Task: estimate the HSE06 result for InTaO3 in C2/m.
Answer: computed E_gap 2.23 eV

Q: What does HISS give for an atomically thin sheet of NbSn2S6 in C2/m (2L)?
A: The average DOS within approximately ±0.2 eV of the Fermi level is 0.168 states/eV per atom.

Task: estimate the r2SCAN result for YCu2Zn3 in P6/mmm.
Answer: average DOS within approximately ±0.4 eV of the Fermi level 0.437 states/eV per atom

Q: What does PBEsol give for the (010) surface of Zr2Ti3Ge4 in P21/c (6.9 Å film)?
A: The average DOS within approximately ±0.2 eV of the Fermi level is 0.956 states/eV per atom.

Q: What does PBEsol give for a neutral interstitial oxygen atom in Ga4Al3As7 in C2 (supercell of 28 atoms)?
A: The computed width of the largest electronic gap close to EF is 0.933 eV and the computed gap between the highest occupied and lowest unoccupied levels is 0.933 eV.

Q: What does PBEsol give for IrPt3 in P4/nmm?
A: The lattice constant a is 2.745 Å, the length of lattice vector c is 15.70 Å, the ρ_calc is 21.82 g cm⁻³, the mean NN distance is 2.722 Å and the smallest interatomic separation is 2.654 Å.

Q: What does MACE-MPA-0 (machine-learned potential) give for Sc6HfZr in Pmm2?
A: The GH is 42.56 GPa, the E_VRH is 101.9 GPa, the frequency of the highest optical mode at Γ in the computed cell is 204.0 1/cm, the mixing energy relative to Sc3Zr and Sc3Hf in the Pmmn structure is 0.393 meV atom⁻¹, the ν (Hill average) is 0.197 and the vL (polycrystal) is 4.844 km/s.

Task: estimate the GAM result for the (100) face of AgZnPS4 in I-4 (14.2 Å thin film).
Answer: ionisation energy 6.18 eV

Task: estimate the HSE06 result for a titanium-on-aluminum substitution in delafossite cuprous aluminate in R-3m (substituted fraction x = 1/16) (remark: doubtful).
Answer: computed width of the largest electronic gap close to EF 2.304 eV

Task: estimate the HSE06 result for Bi substituting for Te in Pb4Se3Te in P4/mmm (1 in 4) (remark: doubtful).
Answer: net spin magnetic moment per cell 0.000 Bohr magnetons and largest local spin magnetic moment μ_spin 0.000 Bohr magnetons

Q: What does OFR2 give for Y2ScAs2 in P4/mbm?
A: The average DOS within approximately ±0.4 eV of the Fermi level is 0.723 states/eV per atom.

Task: estimate the PBEsol result for Mg4Hf4SbAs3 in Amm2.
Answer: bulk modulus B0 83 GPa

Q: What does LDA give for a neutral Te vacancy (site 7 of 7) in Pb2Cd5Te7 in P1 (28-atom cell, from the pure elements) (remark: doubtful: it includes the strain energy of another functional's geometry)?
A: The formation energy E_f is 2.19 eV.

Task: estimate the r2SCAN result for the (110) face of Hf2MnIr in P4/mmm (4.5 Å thin film).
Answer: specific surface energy 1.82 J m⁻²

Q: What does PBEsol give for Pt5Zn6 in Immm?
A: The average DOS within approximately ±0.4 eV of the Fermi level is 0.250 states/eV per atom.

Task: estimate the r²SCAN+D3(BJ) result for Nb2MoWSe8 in Pmm2.
Answer: ρ_calc 7.154 g cm⁻³, mean NN distance 2.543 Å, lattice constant a 3.378 Å, length of lattice vector b 12.88 Å, length of lattice vector c 5.856 Å and mean Mo–neighbor distance (6 nearest neighbors) 2.543 Å

Q: What does r2SCAN give for the (010) face of copper germanium sulfide (Cu2GeS3) in Imm2 (16.5 Å thin film)?
A: The E_vac − E_CBM is 4.74 eV.

Task: estimate the vdW-DF-cx result for Mg2RhGa in P63/mmc.
Answer: average DOS within approximately ±0.4 eV of the Fermi level 0.521 states/eV per atom

Task: estimate the HSE06 result for W substituting for Ta in TaPtZn2 in P4mm (1 in 8).
Answer: average DOS within approximately ±0.4 eV of the Fermi level 0.233 states/eV per atom

Q: What does BLYP give for the (100) surface of ScRhAu2 in I-4m2 (4.0 Å film) (remark: doubtful: it includes the strain energy of another functional's geometry)?
A: The specific surface energy is 1.05 J m⁻².

Q: What does rVV10 give for an atomically thin sheet of platinum diselenide (PtSe2) in R-3m (5L)?
A: The WF is 4.98 eV.

Task: estimate the TM result for a neutral interstitial nitrogen atom in Ti7TaC4 in R3m (relative to the pure elements, supercell of 24 atoms) (remark: doubtful: it includes the strain energy of another functional's geometry).
Answer: formation energy E_f -4.07 eV

Q: What does PET-MAD-S 1.6 (machine-learned potential) give for CsNaSb in I4/mmm?
A: The GH is 8.96 GPa, the E_VRH is 21.70 GPa, the elastic constant C11 is 34.26 GPa, the elastic constant C12 is -1.00 GPa, the elastic constant C13 is 4.41 GPa and the elastic constant C33 is 28.53 GPa.

Q: What does r²SCAN+D3(BJ)-ATM give for the (110) face of Y3Zn2Al3 in Cmcm (8.1 Å thin film)?
A: The WF is 3.28 eV.